Computed values

At the HSE06 on r²SCAN geometries level, a Ga atom (bonded to 4 O; 3.00 Å from the defect) at interstitial H (charge -1; as H on metal; nearest metals Zn at 1.7 Å, In at 1.9 Å, Zn at 2.6 Å, Ga at 2.8 Å and Ga at 3.0 Å) in amorphous InGaZnO4 (cooled at 270 K/ps) (remark: such values missed their lab check; a learned potential made the glass; usually not the lowest form at this charge) shows a ⁷¹Ga NMR quadrupolar coupling parameter C_Q of 20.1 MHz.